{"formula": "KClO4", "sg": "Pnma", "case": "electrons", "xc": "HSE06 with spin–orbit coupling", "thermoelectric power (TEP) at 300 K with doping of 1e+18 per cubic centimetre [uV/K]": -419, "thermoelectric power (TEP) at 300 K with doping of 1e+19 per cubic centimetre [uV/K]": -227, "thermoelectric power (TEP) at 300 K with doping of 1e+20 per cubic centimetre [uV/K]": -77}
{"formula": "Bi7Ta3O18", "sg": "C2/m, monoclinic", "case": "holes", "xc": "r2SCAN with spin–orbit coupling", "thermoelectric power (TEP) at 300 K with doping of 1e+18 per cubic centimetre [uV/K]": 612, "thermoelectric power (TEP) at 300 K with doping of 1e+19 per cubic centimetre [uV/K]": 414, "thermoelectric power (TEP) at 300 K with doping of 1e+20 per cubic centimetre [uV/K]": 217, "thermoelectric power (TEP) at 300 K with doping of 1e+21 per cubic centimetre [uV/K]": 39}
{"formula": "HfSeS", "sg": "P3m1, trigonal", "case": "electrons", "xc": "HSE06 with spin–orbit coupling", "thermoelectric power (TEP) at 300 K with doping of 1e+18 per cubic centimetre [uV/K]": -596, "thermoelectric power (TEP) at 300 K with doping of 1e+19 per cubic centimetre [uV/K]": -399, "thermoelectric power (TEP) at 300 K with doping of 1e+20 per cubic centimetre [uV/K]": -212, "thermoelectric power (TEP) at 300 K with doping of 1e+21 per cubic centimetre [uV/K]": -80}
{"formula": "GaSnO(BO3)", "sg": "Pnma, orthorhombic", "case": "electrons", "xc": "HSE06 with spin–orbit coupling", "thermoelectric power (TEP) at 300 K with doping of 1e+18 per cubic centimetre [uV/K]": -672, "thermoelectric power (TEP) at 300 K with doping of 1e+19 per cubic centimetre [uV/K]": -474, "thermoelectric power (TEP) at 300 K with doping of 1e+20 per cubic centimetre [uV/K]": -276, "thermoelectric power (TEP) at 300 K with doping of 1e+21 per cubic centimetre [uV/K]": -88}
{"formula": "IrSiTe", "sg": "P2_1/c, monoclinic", "case": "electrons", "xc": "r2SCAN with spin–orbit coupling", "remark": "The undoped crystal's own electrons and holes change the coefficient by 10 μV/K or more up to 10¹⁸ per cm³ at 900 K, and the second set's often at heavier doping and lower temperature too. Those values hang on the gap, and on giving electrons and holes the same relaxation time. r2SCAN usually makes a gap too narrow. HSE06 gives these bands a gap of 1.51 eV", "thermoelectric power (TEP) at 300 K with doping of 1e+18 per cubic centimetre [uV/K]": -594, "thermoelectric power (TEP) at 300 K with doping of 1e+19 per cubic centimetre [uV/K]": -399, "thermoelectric power (TEP) at 300 K with doping of 1e+20 per cubic centimetre [uV/K]": -226, "thermoelectric power (TEP) at 300 K with doping of 1e+21 per cubic centimetre [uV/K]": -99}
{"formula": "RbHoSe2", "sg": "R-3m", "case": "electrons", "xc": "HSE06", "thermoelectric power (TEP) at 300 K with doping of 1e+18 per cubic centimetre [uV/K]": -524, "thermoelectric power (TEP) at 300 K with doping of 1e+19 per cubic centimetre [uV/K]": -327, "thermoelectric power (TEP) at 300 K with doping of 1e+20 per cubic centimetre [uV/K]": -147, "thermoelectric power (TEP) at 300 K with doping of 1e+21 per cubic centimetre [uV/K]": -40}
{"formula": "Ca2Ga2Se2S3", "sg": "P-3m1", "case": "electrons", "xc": "r2SCAN with spin–orbit coupling", "thermoelectric power (TEP) at 300 K with doping of 1e+18 per cubic centimetre [uV/K]": -303, "thermoelectric power (TEP) at 300 K with doping of 1e+19 per cubic centimetre [uV/K]": -132, "thermoelectric power (TEP) at 300 K with doping of 1e+20 per cubic centimetre [uV/K]": -27}
{"formula": "Ca3HfZr2N6", "sg": "C2/m, monoclinic", "case": "electrons", "xc": "r2SCAN with spin–orbit coupling", "remark": "The undoped crystal's own electrons and holes change the coefficient by 10 μV/K or more up to 10¹⁸ per cm³ at 900 K, and the second set's often at heavier doping and lower temperature too. Those values hang on the gap, and on giving electrons and holes the same relaxation time. r2SCAN usually makes a gap too narrow. HSE06 gives these bands a gap of 1.38 eV", "thermoelectric power (TEP) at 300 K with doping of 1e+18 per cubic centimetre [uV/K]": -472, "thermoelectric power (TEP) at 300 K with doping of 1e+19 per cubic centimetre [uV/K]": -277, "thermoelectric power (TEP) at 300 K with doping of 1e+20 per cubic centimetre [uV/K]": -109, "thermoelectric power (TEP) at 300 K with doping of 1e+21 per cubic centimetre [uV/K]": -28}
{"formula": "La3ONS2", "sg": "C2/m", "case": "electrons", "xc": "HSE06 with spin–orbit coupling", "thermoelectric power (TEP) at 300 K with doping of 1e+18 per cubic centimetre [uV/K]": -527, "thermoelectric power (TEP) at 300 K with doping of 1e+19 per cubic centimetre [uV/K]": -331, "thermoelectric power (TEP) at 300 K with doping of 1e+20 per cubic centimetre [uV/K]": -154, "thermoelectric power (TEP) at 300 K with doping of 1e+21 per cubic centimetre [uV/K]": -41}
{"formula": "YWN3", "sg": "Ama2, orthorhombic", "case": "holes", "xc": "HSE06 with spin–orbit coupling", "thermoelectric power (TEP) at 300 K with doping of 1e+18 per cubic centimetre [uV/K]": 675, "thermoelectric power (TEP) at 300 K with doping of 1e+19 per cubic centimetre [uV/K]": 477, "thermoelectric power (TEP) at 300 K with doping of 1e+20 per cubic centimetre [uV/K]": 284, "thermoelectric power (TEP) at 300 K with doping of 1e+21 per cubic centimetre [uV/K]": 117}
{"formula": "BiGaRh2S6", "sg": "P2_1/m, monoclinic", "case": "holes", "xc": "r2SCAN with spin–orbit coupling", "remark": "The undoped crystal's own electrons and holes change the coefficient by 10 μV/K or more up to 10¹⁸ per cm³ at 600 K and up to 10¹⁹ at 900 K, and the second set's often at heavier doping and lower temperature too. Those values hang on the gap, and on giving electrons and holes the same relaxation time. r2SCAN usually makes a gap too narrow. HSE06 gives these bands a gap of 1.55 eV", "thermoelectric power (TEP) at 300 K with doping of 1e+18 per cubic centimetre [uV/K]": 548, "thermoelectric power (TEP) at 300 K with doping of 1e+19 per cubic centimetre [uV/K]": 350, "thermoelectric power (TEP) at 300 K with doping of 1e+20 per cubic centimetre [uV/K]": 161, "thermoelectric power (TEP) at 300 K with doping of 1e+21 per cubic centimetre [uV/K]": 35}
{"formula": "CsCuO", "sg": "Cmcm, orthorhombic", "case": "holes", "xc": "r2SCAN with spin–orbit coupling", "remark": "The undoped crystal's own electrons and holes change the coefficient by 10 μV/K or more up to 10¹⁸ per cm³ at 900 K, and the second set's often at heavier doping and lower temperature too. Those values hang on the gap, and on giving electrons and holes the same relaxation time. r2SCAN usually makes a gap too narrow. HSE06 gives these bands a gap of 2.20 eV", "thermoelectric power (TEP) at 300 K with doping of 1e+18 per cubic centimetre [uV/K]": 614, "thermoelectric power (TEP) at 300 K with doping of 1e+19 per cubic centimetre [uV/K]": 416, "thermoelectric power (TEP) at 300 K with doping of 1e+20 per cubic centimetre [uV/K]": 229, "thermoelectric power (TEP) at 300 K with doping of 1e+21 per cubic centimetre [uV/K]": 80}
{"formula": "AlAsO3", "sg": "R-3", "case": "holes", "xc": "r2SCAN with spin–orbit coupling", "thermoelectric power (TEP) at 300 K with doping of 1e+18 per cubic centimetre [uV/K]": 523, "thermoelectric power (TEP) at 300 K with doping of 1e+19 per cubic centimetre [uV/K]": 327, "thermoelectric power (TEP) at 300 K with doping of 1e+20 per cubic centimetre [uV/K]": 151, "thermoelectric power (TEP) at 300 K with doping of 1e+21 per cubic centimetre [uV/K]": 51}
{"formula": "RbLaNb2O7", "sg": "Imma, orthorhombic", "case": "electrons", "xc": "HSE06 with spin–orbit coupling", "thermoelectric power (TEP) at 300 K with doping of 1e+18 per cubic centimetre [uV/K]": -543, "thermoelectric power (TEP) at 300 K with doping of 1e+19 per cubic centimetre [uV/K]": -345, "thermoelectric power (TEP) at 300 K with doping of 1e+20 per cubic centimetre [uV/K]": -150, "thermoelectric power (TEP) at 300 K with doping of 1e+21 per cubic centimetre [uV/K]": -22}
{"formula": "GaZr2(PO4)3", "sg": "R-3c, rhombohedral", "case": "holes", "xc": "r2SCAN with spin–orbit coupling", "remark": "The holes are so heavy that they may hop rather than move in bands, which the calculation assumes", "thermoelectric power (TEP) at 300 K with doping of 1e+18 per cubic centimetre [uV/K]": 718, "thermoelectric power (TEP) at 300 K with doping of 1e+19 per cubic centimetre [uV/K]": 520, "thermoelectric power (TEP) at 300 K with doping of 1e+20 per cubic centimetre [uV/K]": 323, "thermoelectric power (TEP) at 300 K with doping of 1e+21 per cubic centimetre [uV/K]": 132}
{"formula": "InRhO3", "sg": "Pnma", "case": "holes", "xc": "HSE06 with spin–orbit coupling", "thermoelectric power (TEP) at 300 K with doping of 1e+18 per cubic centimetre [uV/K]": 740, "thermoelectric power (TEP) at 300 K with doping of 1e+19 per cubic centimetre [uV/K]": 542, "thermoelectric power (TEP) at 300 K with doping of 1e+20 per cubic centimetre [uV/K]": 344, "thermoelectric power (TEP) at 300 K with doping of 1e+21 per cubic centimetre [uV/K]": 149}
{"formula": "AlN", "sg": "R3m", "case": "holes", "xc": "r2SCAN with spin–orbit coupling", "thermoelectric power (TEP) at 300 K with doping of 1e+18 per cubic centimetre [uV/K]": 628, "thermoelectric power (TEP) at 300 K with doping of 1e+19 per cubic centimetre [uV/K]": 431, "thermoelectric power (TEP) at 300 K with doping of 1e+20 per cubic centimetre [uV/K]": 249, "thermoelectric power (TEP) at 300 K with doping of 1e+21 per cubic centimetre [uV/K]": 118}
{"formula": "Pd3Ga7", "sg": "Im-3m", "case": "electrons", "xc": "r2SCAN with spin–orbit coupling", "remark": "The undoped crystal's own electrons and holes change the coefficient by 10 μV/K or more up to 10²¹ per cm³ at 300 K, up to 10²¹ at 600 K and up to 10²¹ at 900 K, and the second set's often at heavier doping and lower temperature too. Those values, of which some even have their sign reversed, hang on the overlap, and on giving electrons and holes the same relaxation time. HSE06 gives these bands no gap", "thermoelectric power (TEP) at 300 K with doping of 1e+18 per cubic centimetre [uV/K]": 2, "thermoelectric power (TEP) at 300 K with doping of 1e+19 per cubic centimetre [uV/K]": 2, "thermoelectric power (TEP) at 300 K with doping of 1e+20 per cubic centimetre [uV/K]": 3, "thermoelectric power (TEP) at 300 K with doping of 1e+21 per cubic centimetre [uV/K]": 3}
{"formula": "strontium thiogallate (SrGa2S4)", "sg": "Cccm, orthorhombic", "case": "electrons", "xc": "r2SCAN with spin–orbit coupling", "thermoelectric power (TEP) at 300 K with doping of 1e+18 per cubic centimetre [uV/K]": -400, "thermoelectric power (TEP) at 300 K with doping of 1e+19 per cubic centimetre [uV/K]": -211, "thermoelectric power (TEP) at 300 K with doping of 1e+20 per cubic centimetre [uV/K]": -77, "thermoelectric power (TEP) at 300 K with doping of 1e+21 per cubic centimetre [uV/K]": -27}
{"formula": "YCu2ScTe4", "sg": "P2/m, monoclinic", "case": "electrons", "xc": "HSE06 with spin–orbit coupling", "thermoelectric power (TEP) at 300 K with doping of 1e+18 per cubic centimetre [uV/K]": -370, "thermoelectric power (TEP) at 300 K with doping of 1e+19 per cubic centimetre [uV/K]": -184, "thermoelectric power (TEP) at 300 K with doping of 1e+20 per cubic centimetre [uV/K]": -60, "thermoelectric power (TEP) at 300 K with doping of 1e+21 per cubic centimetre [uV/K]": -63}
{"formula": "kesterite Ag2ZnSnTe4", "case": "holes", "xc": "r2SCAN with spin–orbit coupling", "remark": "The undoped crystal's own electrons and holes change the coefficient by 10 μV/K or more up to 10¹⁹ per cm³ at 600 K and up to 10¹⁹ at 900 K, and the second set's often at heavier doping and lower temperature too. Those values, of which some even have their sign reversed, hang on the gap, and on giving electrons and holes the same relaxation time. r2SCAN usually makes a gap too narrow. HSE06 gives these bands a gap of 0.69 eV", "thermoelectric power (TEP) at 300 K with doping of 1e+18 per cubic centimetre [uV/K]": 397, "thermoelectric power (TEP) at 300 K with doping of 1e+19 per cubic centimetre [uV/K]": 224, "thermoelectric power (TEP) at 300 K with doping of 1e+20 per cubic centimetre [uV/K]": 95, "thermoelectric power (TEP) at 300 K with doping of 1e+21 per cubic centimetre [uV/K]": 32}
{"formula": "Ca5Al2Sb6", "sg": "Pbam, orthorhombic", "case": "electrons", "xc": "r2SCAN with spin–orbit coupling", "remark": "The undoped crystal's own electrons and holes change the coefficient by 10 μV/K or more up to 10¹⁹ per cm³ at 600 K and up to 10²⁰ at 900 K, and the second set's often at heavier doping and lower temperature too. Those values, of which some even have their sign reversed, hang on the gap, and on giving electrons and holes the same relaxation time. r2SCAN usually makes a gap too narrow. HSE06 gives these bands a gap of 0.55 eV", "thermoelectric power (TEP) at 300 K with doping of 1e+18 per cubic centimetre [uV/K]": -478, "thermoelectric power (TEP) at 300 K with doping of 1e+19 per cubic centimetre [uV/K]": -285, "thermoelectric power (TEP) at 300 K with doping of 1e+20 per cubic centimetre [uV/K]": -104, "thermoelectric power (TEP) at 300 K with doping of 1e+21 per cubic centimetre [uV/K]": -12}
{"formula": "Ba4Sn2O", "sg": "P2_1/m, monoclinic", "case": "electrons", "xc": "HSE06 with spin–orbit coupling", "thermoelectric power (TEP) at 300 K with doping of 1e+18 per cubic centimetre [uV/K]": -18, "thermoelectric power (TEP) at 300 K with doping of 1e+19 per cubic centimetre [uV/K]": -32, "thermoelectric power (TEP) at 300 K with doping of 1e+20 per cubic centimetre [uV/K]": -92, "thermoelectric power (TEP) at 300 K with doping of 1e+21 per cubic centimetre [uV/K]": -32}
{"formula": "Ta2Co2AlSb", "sg": "I-42d, tetragonal", "case": "electrons", "xc": "r2SCAN with spin–orbit coupling", "remark": "The undoped crystal's own electrons and holes change the coefficient by 10 μV/K or more up to 10¹⁸ per cm³ at 900 K, and the second set's often at heavier doping and lower temperature too. Those values hang on the gap, and on giving electrons and holes the same relaxation time. HSE06 gives these bands a gap of 1.31 eV", "thermoelectric power (TEP) at 300 K with doping of 1e+18 per cubic centimetre [uV/K]": -582, "thermoelectric power (TEP) at 300 K with doping of 1e+19 per cubic centimetre [uV/K]": -385, "thermoelectric power (TEP) at 300 K with doping of 1e+20 per cubic centimetre [uV/K]": -201, "thermoelectric power (TEP) at 300 K with doping of 1e+21 per cubic centimetre [uV/K]": -71}
{"formula": "Tl2CdGeTe4", "sg": "I-42m", "case": "electrons", "xc": "HSE06 with spin–orbit coupling", "thermoelectric power (TEP) at 300 K with doping of 1e+18 per cubic centimetre [uV/K]": -471, "thermoelectric power (TEP) at 300 K with doping of 1e+19 per cubic centimetre [uV/K]": -280, "thermoelectric power (TEP) at 300 K with doping of 1e+20 per cubic centimetre [uV/K]": -122, "thermoelectric power (TEP) at 300 K with doping of 1e+21 per cubic centimetre [uV/K]": -33}
{"formula": "RbK2PdF5", "sg": "P4/mbm, tetragonal", "case": "electrons", "xc": "r2SCAN with spin–orbit coupling", "remark": "The electrons are so heavy that they may hop rather than move in bands, which the calculation assumes", "thermoelectric power (TEP) at 300 K with doping of 1e+18 per cubic centimetre [uV/K]": -811, "thermoelectric power (TEP) at 300 K with doping of 1e+19 per cubic centimetre [uV/K]": -613, "thermoelectric power (TEP) at 300 K with doping of 1e+20 per cubic centimetre [uV/K]": -414, "thermoelectric power (TEP) at 300 K with doping of 1e+21 per cubic centimetre [uV/K]": -209}
{"formula": "AgCd2AlO4", "sg": "I-42m, tetragonal", "case": "electrons", "xc": "HSE06 with spin–orbit coupling", "thermoelectric power (TEP) at 300 K with doping of 1e+18 per cubic centimetre [uV/K]": -331, "thermoelectric power (TEP) at 300 K with doping of 1e+19 per cubic centimetre [uV/K]": -150, "thermoelectric power (TEP) at 300 K with doping of 1e+20 per cubic centimetre [uV/K]": -41}
{"formula": "Mg2InPN4", "sg": "Pmn21", "case": "holes", "xc": "r2SCAN with spin–orbit coupling", "thermoelectric power (TEP) at 300 K with doping of 1e+18 per cubic centimetre [uV/K]": 670, "thermoelectric power (TEP) at 300 K with doping of 1e+19 per cubic centimetre [uV/K]": 471, "thermoelectric power (TEP) at 300 K with doping of 1e+20 per cubic centimetre [uV/K]": 275, "thermoelectric power (TEP) at 300 K with doping of 1e+21 per cubic centimetre [uV/K]": 92}
{"formula": "Ca6Si2O", "sg": "Fm-3m, cubic", "case": "holes", "xc": "HSE06 with spin–orbit coupling", "thermoelectric power (TEP) at 300 K with doping of 1e+18 per cubic centimetre [uV/K]": 645, "thermoelectric power (TEP) at 300 K with doping of 1e+19 per cubic centimetre [uV/K]": 447, "thermoelectric power (TEP) at 300 K with doping of 1e+20 per cubic centimetre [uV/K]": 256, "thermoelectric power (TEP) at 300 K with doping of 1e+21 per cubic centimetre [uV/K]": 97}
{"formula": "Re4Si7", "sg": "Cm", "case": "holes", "xc": "r2SCAN with spin–orbit coupling", "remark": "The undoped crystal's own electrons and holes change the coefficient by 10 μV/K or more up to 10¹⁹ per cm³ at 300 K, up to 10²⁰ at 600 K and up to 10²⁰ at 900 K, and the second set's often at heavier doping and lower temperature too. Those values, of which some even have their sign reversed, hang on the overlap, and on giving electrons and holes the same relaxation time. HSE06 gives these bands a gap of 0.25 eV", "thermoelectric power (TEP) at 300 K with doping of 1e+18 per cubic centimetre [uV/K]": 28, "thermoelectric power (TEP) at 300 K with doping of 1e+19 per cubic centimetre [uV/K]": 48, "thermoelectric power (TEP) at 300 K with doping of 1e+20 per cubic centimetre [uV/K]": 86, "thermoelectric power (TEP) at 300 K with doping of 1e+21 per cubic centimetre [uV/K]": 26}
{"formula": "SrSnS2", "sg": "P21/c", "case": "holes", "xc": "HSE06 with spin–orbit coupling", "thermoelectric power (TEP) at 300 K with doping of 1e+18 per cubic centimetre [uV/K]": 399, "thermoelectric power (TEP) at 300 K with doping of 1e+19 per cubic centimetre [uV/K]": 210, "thermoelectric power (TEP) at 300 K with doping of 1e+20 per cubic centimetre [uV/K]": 71, "thermoelectric power (TEP) at 300 K with doping of 1e+21 per cubic centimetre [uV/K]": 36}
{"formula": "KBe2B3O7", "sg": "C2/c, monoclinic", "case": "electrons", "xc": "HSE06 with spin–orbit coupling", "thermoelectric power (TEP) at 300 K with doping of 1e+18 per cubic centimetre [uV/K]": -423, "thermoelectric power (TEP) at 300 K with doping of 1e+19 per cubic centimetre [uV/K]": -231, "thermoelectric power (TEP) at 300 K with doping of 1e+20 per cubic centimetre [uV/K]": -77}